Calculated properties

K3Ag3F13 (P-1); DFT (r2SCAN); ΔEf: -1.81 eV/atom